DFT results

r²SCAN predicts that neutral antisite Co on the Ag sublattice (Co_{Ag}) in tetragonal CoAgCu₆ (No. 123) (32-atom cell) has a density of electronic states g(E) within roughly 0.4 eV on either side of the Fermi level of 0.379 states/eV per atom, a degree of spin polarisation around E_F of -24.51 %, a net μ_spin per cell of 8.589 Bohr magnetons and a highest spin moment of any atom of 1.865 Bohr magnetons.

SevenNet-l3i5 (machine-learned potential) gives Ag substituting for Mo in TaNbMoCr (F-43m) (1 in 8) a ΔE_sub of 1.79 eV.

HSE gives rhombohedral K₂Na₂HgAs₂ (112̄0) (No. 166) (5.3 Å film) an ionization potential of 3.26 eV.

OFR2 gives a neutral Zr vacancy (next to 2 Y and 10 Zr) in YZr11 (P6/mmm) (36-atom cell) a density of electronic states g(E) within roughly 0.4 eV on either side of the Fermi level of 1.315 states/eV per atom.

evGW0@r2SCAN predicts that ZnGaAlO4 (Imma) has a calculated energy gap of 5.89 eV.

HSE gives a slab cut parallel to the (100) plane of Zr₂PdNi₂ (about 10 Å thick (on the ordered crystal's own axes)) a work function φ of 3.72 eV.

HSE gives tetragonal BaSr₄Ca (101) (No. 123) (13.3 Å film) a calculated energy gap of 0.00 eV.

GGA-PBEsol predicts that a (001) film of ScZnIn2 (about 7 Å thick ({0001} on the underlying hexagonal axes), with Ga for the outermost In) has an avg. NN distance r_NN of 2.863 Å, a vertical distance between the top and bottom atoms of 4.741 Å and a nearest-neighbor distance between a substituted site and the rest of the film of 2.845 Å.

optPBE-vdW predicts that hexagonal BaCu₂Al (101̄0) (No. 194) (7.4 Å film) (remark: doubtful: it includes the strain energy of another functional's geometry) has a surface energy σ of 1.02 J/m2.

PBEsol+D3 gives the (110) surface of Ga2GeS (I-42d) (4.0 Å film) an EA of 3.65 eV.

GGA-PBEsol predicts that tetragonal TiNi₄P₂ (001) (No. 136) (3.5 Å film) has a density of electronic states g(E) within roughly 0.2 eV on either side of the Fermi level of 1.034 states/eV per atom.

PET-OMat-S (machine-learned potential) gives a neutral Ge vacancy (site 6 of 6) in Ge6SiC (P1) (32-atom cell, from the pure elements) a defect formation enthalpy ΔH_f of 0.98 eV.

SCAN gives cubic Hg₄Po₃Te (No. 221) (remark: doubtful: it includes the strain energy of another functional's geometry) a mixing energy relative to HgPo and HgTe in the Fm3̄m structure of 3.458 meV/atom.

GGA-PBEsol predicts that tetragonal PrZnSbO (100) (No. 129) (8.2 Å film) has a highest spin moment of any atom of 1.913 Bohr magnetons.

DD-r2SCANH gives a neutral Cs monovacancy (V_{Cs}) (12-fold site) in monoclinic Cs₂CO₃ (No. 14) (24-atom cell) (remark: doubtful) a net μ_spin per cell of 1 Bohr magnetons.

PET-OMAD-S (machine-learned potential) gives Au5Cu (P4/mmm) a cell volume per atom of 16.0 Å³ per atom.

r²SCAN predicts that orthorhombic LaZn₂GaGe (No. 44) has a cell volume per atom of 19.6 Å³ per atom.

r²SCAN gives triclinic Sc₅GeSe₅ (No. 2) a length of lattice vector a of 5.454 Å, a cell parameter along the b axis of 6.687 Å and a unit cell dimension c of 7.695 Å.

r²SCAN predicts that orthorhombic HfTi₄N₅ (010) (No. 71) (6.4 Å film) has an avg. NN distance r_NN of 2.085 Å, a geometric slab thickness excluding atomic radii of 4.471 Å and a shortest nearest-neighbor distance of 1.987 Å.

r²SCAN gives TaNi5 (Cmmm) a cell volume per atom of 11.5 Å³ per atom.

HSE gives a neutral Y-on-W antisite in NaYCoWO6 (P21) (40-atom cell, from the pure elements) (remark: doubtful: it includes the strain energy of another functional's geometry) a defect formation enthalpy ΔH_f of 0.92 eV.

SevenNet-l3i5 (machine-learned potential) gives Zn3PbS4 (Pm-3m) a cell volume per atom of 19.6 Å³ per atom.

DFT-LDA gives a neutral Si vacancy (next to 1 Nb, 5 Si and 4 Ti) in HfTiNbSi6 (Cm) (36-atom cell, from the pure elements) (remark: doubtful: it includes the strain energy of another functional's geometry) a defect formation enthalpy ΔH_f of 2.59 eV.

r²SCAN gives YScAlIn3Te6 (C2) a mass per unit volume of 5.585 g/cm³, an avg. NN distance r_NN of 3.006 Å, a length of lattice vector a of 7.450 Å, a cell parameter along the b axis of 12.85 Å, a unit cell dimension c of 8.276 Å and a β (conventional cell) of 107.4 °.